First-principles data

GGA-PBEsol run on hydroxylated α-Al2O3(0001), with 15.3 bridging OH per nm², band of the bend of OH bonded to two Al (the highest in wavenumber of 3 such; 5 modes per cell) at the reacting site before the step Ru(dmbd)(CO)3 → Ru(dmbd)(CO)2* + CO (dmbd = 2,3-dimethylbutadiene), 1.4 nm² cell (remark: not checked against measurements; rough, from few k-points) finished: absolute IR intensity A per cell (E ∥ surface, both directions summed) = 480 km/mol
rev-vdW-DF2 run on amorphous SiO2 with 4.1 OH per nm², band of the O-H stretch of hydrogen-bonded OH bonded to Si (the higher in wavenumber of 2 such; one mode per cell) at the reacting site before the step O-H* + Si(nPr)(OMe)3 → O-Si(OMe)3* + C3H8, 1.5 nm² cell (remark: not checked against measurements; one small patch, and a learned potential made the glass) finished: infrared intensity per cell for polarization perpendicular to the surface = 11 km/mol
r2SCAN+rVV10 run on bare Mo(110) surface, band of the antisymmetric deformation of CH3 bonded to Mo and Si (mixed with the umbrella of CH3 bonded to N; the higher in wavenumber of 2 such; 2 modes per cell) at the reacting site after the step SiMe3(NMe2) → SiMe3* + NMe2*, cell area 1.1 nm² (remark: not checked against measurements; the product may have lower forms) finished: infrared intensity per cell for polarization perpendicular to the surface = 0.3 km/mol
GGA-PBEsol run on Si(110) covered with hydrogen except at the reacting site, band of the antisymmetric deformation of GeH3 bonded to Ge (2 modes per cell) at the reacting site after the step GeH4(g) → GeH3* + H* (at two bonded surface atoms (bare Ge and bare Ge)), cell area 1.3 nm² (remark: not checked against measurements; the product may have lower forms; rough, from few k-points) finished: absolute IR intensity A per cell (E ∥ surface, both directions summed) = 140 km/mol
rev-vdW-DF2 run on uncovered amorphous InGaZnO4, band of the antisymmetric deformation of CH3 bonded to Al (2 modes per cell) at the reacting site after the step AlMe2* → AlMe* + Me* (earlier: AlMe3 monomer dissociates at its bond to Me), cell area 1.2 nm² (remark: not checked against measurements; one small patch, and a learned potential made the glass; the product may have lower forms) finished: infrared intensity per cell for polarization perpendicular to the surface = 1.2 km/mol
GGA-PBEsol run on bare Ru(0001) surface, band of the C-H stretch of CH bonded to two C and two Ru (one mode per cell) at the reacting site before the step C5H5* → C5H4* + H* (earlier: Cp is adsorbed alone), cell area 1.0 nm² (remark: not checked against measurements) finished: infrared intensity per cell for polarization perpendicular to the surface = 0.4 km/mol
GGA-PBEsol run on β-Si3N4(0001) with NH2 and NH coverages of 6.0 and 6.0 nm⁻², band of the bend of NH bonded to two Si (the highest in wavenumber of 4 such; one mode per cell) at the reacting site after the step N-H* + SiCl4 → N-SiCl3* + HCl, cell area 1.5 nm² (remark: not checked against measurements; the product may have lower forms; rough, from few k-points) finished: absolute IR intensity A per cell (E ∥ surface, both directions summed) = 53 km/mol
rev-vdW-DF2 run on hydroxylated (-111) surface of monoclinic HfO2 with 2.3 terminal OH/nm² and 2.3 bridging OH/nm², band of the bend of OH bonded to Hf (one mode per cell) at the reacting site before the step O-H* + AlMe3 → O-AlMe2* + CH4, cell area 1.3 nm² (remark: not checked against measurements) finished: infrared intensity per cell for polarization perpendicular to the surface = 23 km/mol